We ran r2SCAN+SOC on a Zr2Ti3N5(010) slab (Immm, no. 71) (6.6 Å film) and found that its workfunction is 2.48 eV. We ran r2SCAN+SOC on a neutral Ga-on-Mg antisite in Mg2Ga5 (I4/mmm) (28-atom cell, Mg-rich) (remark: doubtful: it includes the strain energy of another functional's geometry) and found that its defect formation energy is 1.19 eV. We ran r2SCAN-L on TaNbC2 (P4/nmm, no. 129) and found that its N(E) within ~0.2 eV of EF is 0.339 states/eV per atom. We ran PBEsol on a K2CuVSe4(100) slab (Fddd, no. 70) (6.9 Å film) (remark: doubtful: the run may have ended in a false, metastable or unconverged electronic or spin state) and found that its largest atomic spin magnetic moment is 1.950 μB. When HgS (P3221) is measured, the band gap is 2.1 eV (cinnabar (alpha), direct). We ran r2SCAN on cinnabar (HgS) (P3221) and found that its theoretical largest gap near EF is 1.665 eV and its theoretical energy gap between occupied and unoccupied states is 1.665 eV. We ran LDA on a neutral S monovacancy (V_{S}) in SnSCNF (Pnma, no. 62) (40-atom cell, from the pure elements) and found that its defect formation energy is 1.62 eV. We ran r2SCAN on Zr4PdPt3Ge4 (Pm) and found that its ΔHf is -1.05 eV atom⁻¹. When a MoZnInF6(11-20) slab (P312, no. 149) (5.5 Å film) is calculated with HSE06, the largest atomic spin magnetic moment is 1.855 μB. When Mn on the Zn site (Mn_{Zn}) (site 3 of 4) in MgZn2O3 (Amm2, no. 38) (1 in 8) is calculated with r2SCAN+rVV10, the cell parameter a is 4.319 angstrom, the b lattice parameter is 3.467 angstrom, the lattice constant c is 17.98 angstrom, the average distance from the impurity site to the 5 nearest atoms is 2.098 angstrom and the change in average atomic volume is 1.036 %. When Ti4Rh8Ni3Pd (I4/mmm, no. 139) is calculated with BEEF-vdW (remark: doubtful: it includes the strain energy of another functional's geometry), the mixing energy relative to TiRh2Ni and TiRh2Pd in the P4/mmm structure is 2.977 meV per atom. We ran PBEsol+DMFT on Co on the Ir site (Co_{Ir}) in Hf2MnIr (Fm-3m, no. 225) (1 in 8) and found that its highest long-lived on-site d-electron moment in the paramagnetic (PM) phase is 0.613 μB and its largest instantaneous d-electron local moment is 1.751 μB. We ran r2SCAN+D3(BJ) on an In4PAs3(11-20) slab (R-3m, no. 166) (9.9 Å film) and found that its N(E) within ~0.2 eV of EF is 0.379 states/eV per atom. When a (100)-oriented film of K2CdGeSe4 (about 8 Å thick (on the ordered crystal's own axes)) is calculated with r2SCAN, the theoretical VBM–CBM gap is 1.95 eV. When a LaSnSe(100) slab (I4/mmm, no. 139) (6.3 Å film) is calculated with r2SCAN, the E_surf is 0.88 J/m². We ran r2SCAN+SOC on ZrRhAl5 (P4/mmm) and found that its N(E) within ~0.4 eV of EF is 0.288 states/eV per atom. When the (11-20) surface of CsCrTe2 (R-3m) (4.1 Å film) is calculated with HSEsol, the largest atomic spin magnetic moment is 3.546 μB.